Calculated properties

Calculations on CrRh5Pt2 (I4/mmm) with r²SCAN yield a chromium site moment of 2.52 μB and a platinum site moment of -0.21 μB. Calculations on IrPSeS$_3$ (C2/m) with r2SCAN+rVV10 yield an electric field gradient V$_{zz}$ at P of 2.94 ×10²¹ V/m², an EFG asymmetry (P) of 0.84, an electric field gradient V$_{zz}$ at Se of 32.1 ×10²¹ V/m² and an EFG asymmetry (Se) of 0.50. With HSE, we obtain for AcSbOS$_2$ (P4/nmm) a theoretical band gap of 0.7 eV. Calculations on Pt4AlSi (P4/mmm) with r²SCAN yield an ε$_2$^inter(3 eV) of 9.7 and an ε$_2$^inter(5 eV) of 6.5. Calculations on Mg$_5$Zn$_3$ (Cmmm) with r²SCAN yield an ε$_2$^inter(0.5 eV) of 117, an ε$_2$^inter(0.75 eV) of 107, an ε$_2$^inter(1 eV) of 50, an ε$_2$^inter(1.25 eV) of 37, an ε$_2$^inter(1.5 eV) of 33 and an ε$_2$^inter(2 eV) of 17. With r²SCAN, we obtain for CaYPtGa (Amm2) a volume-normalized absorption cross section of a small nanosphere in water (400–700 nm) of 26 μm²/μm³ and a volume-normalized absorption cross section of a small nanosphere in water (700–1350 nm) of 4.7 μm²/μm³. With r²SCAN, we obtain for NiBi$_2$ (C2/m) a mean atomic volume of 24 A^3/atom. With r²SCAN, we obtain for AgAu$_5$ (Cmmm) a formation energy per atom of 0.0 eV per atom. Calculations on PbCeAg$_2$Br$_8$ (P$\bar{1}$) with r2SCAN+rVV10 yield a hull distance of 43 meV atom⁻¹, a cohesive energy per atom of 3.24 eV per atom, a ρ of 5.27 g/cc and a formation energy per atom including spin-orbit coupling of -1.081 eV per atom. Calculations on Cu$_3$HfSe$_4$ (P$\bar{4}$3m) with r²SCAN yield an orbital-resolved DOS at E$_F$ for Cu 3d (eV⁻¹ per Cu atom) of 0.98, an orbital-resolved DOS at E$_F$ for Hf 5d (eV⁻¹ per Hf atom) of 0.48 and an orbital-resolved DOS at E$_F$ for Se 4p (eV⁻¹ per Se atom) of 1.01. With r²SCAN, we obtain for V$_4$Si$_2$CN (P$\bar{3}$m1) a color coordinate L* of 77, an a* (CIELAB colour) of 0.00, a CIELAB b* (+ yellow, − blue) of 6 and a CIELAB chroma C* of 6. With r²SCAN, we obtain for Pd$_2$HfSn (Pmmn) a worst-axis ρ$_{0λ}$ of 33.9 ×10⁻¹⁶ Ω m². Calculations on Sr6La4Zn3Ru2O20 (P1) with r²SCAN yield a La 5d PDOS per atom integrated over occupied states of 1.2, an occupied La 5d band center relative to the valence band maximum of -2.83 eV, a La 4f PDOS per atom integrated over occupied states of 0.2, an occupied La 4f band center relative to the valence band maximum of -1.99 eV, a Zn 3d PDOS per atom integrated over occupied states of 9.9 and an occupied Zn 3d band center relative to the valence band maximum of -4.93 eV. Calculations on Sc$_6$InS$_4$ (Cmcm) with r²SCAN yield a real part of the dielectric function at 633 nm of -5.7 and an Im(ε) at 633 nm of 12. Calculations on Ti$_4$In$_2$CN (P$\bar{3}$m1) with r²SCAN yield a real part of the dielectric function at 633 nm of 3.2 and an Im(ε) at 633 nm of 21. Calculations on Ca$_4$FeSn$_8$ (Pmm2) with r²SCAN yield an orbital-resolved DOS at E$_F$ for Ca 3d (eV⁻¹ per Ca atom) of 0.42, an orbital-resolved DOS at E$_F$ for Fe 3d (eV⁻¹ per Fe atom) of 0.98, an orbital-resolved DOS at E$_F$ for Sn 5s (eV⁻¹ per Sn atom) of 0.055 and an orbital-resolved DOS at E$_F$ for Sn 5p (eV⁻¹ per Sn atom) of 0.47. Calculations on LaTiAs (P4/nmm) with r²SCAN yield a R at λ = 450 nm of 34 %, a R at λ = 550 nm of 42 %, a R at λ = 633 nm of 45 % and a R at λ = 650 nm of 45 %. Calculations on C$_{12}$H$_{12}$Cl$_4$CuN$_2$ (P$\bar{1}$) with r2SCAN+rVV10 yield a pressure derivative of the band gap of 31.6 meV/GPa, a theoretical dE_g/d ln V of -0.53 eV, a theoretical dE_g^dir/d ln V of -0.59 eV and a hydrostatic bulk modulus of 16.7 GPa. Calculations on CuMgO2 (Cmme) with r²SCAN yield a C$_{11}$ of 265 GPa, a C$_{12}$ of 121 GPa, a C$_{13}$ of 73.0 GPa, a C$_{22}$ of 358 GPa, a C$_{23}$ of 114 GPa and a C$_{33}$ of 249 GPa. With r2SCAN+rVV10, we obtain for K$_3$BiP$_2$S$_8$ (P2$_1$2$_1$2$_1$) a K/μ of 2.04, a longitudinal wave velocity of 3.30 km s⁻¹, a speed of sound (transverse waves) of 1.80 km s⁻¹, a mean sound velocity v$_m$ of 2.00 km s⁻¹, a Debye temperature θ$_D$ of 202 K and a minimal lattice thermal conductivity (k$_{min}$) of 0.44 W/(m·K). With r²SCAN, we obtain for rhombohedral zinc chloroborate boracite a mean atoms-in-molecules (AIM) basin volume for Zn of 10.3 Å3, a mean atoms-in-molecules (AIM) basin volume for B of 1.2 Å3, a mean atoms-in-molecules (AIM) basin volume for O of 11.9 Å3 and a mean atoms-in-molecules (AIM) basin volume for Cl of 26.9 Å3. Calculations on LaNiRhSnP (P4/nmm) with r²SCAN yield a color coordinate L* of 72, an a* (CIELAB colour) of 1, a CIELAB b* (+ yellow, − blue) of 2 and a CIELAB chroma C* of 2. With r²SCAN, we obtain for La$_2$PdGa$_2$ (C2/m) a volume-normalized absorption cross section of a small nanosphere in water (400–700 nm) of 15 μm²/μm³ and a volume-normalized absorption cross section of a small nanosphere in water (700–1350 nm) of 4.2 μm²/μm³. Calculations on RbVOF$_3$ (Pbam) with r2SCAN+U yield a pressure derivative of the band gap of 6.1 meV/GPa, a theoretical dE_g/d ln V of -0.20 eV, a theoretical dE_g^dir/d ln V of -0.20 eV, a log-log slope of magnetic moment versus volume of 0.08 and a hydrostatic bulk modulus of 33.0 GPa.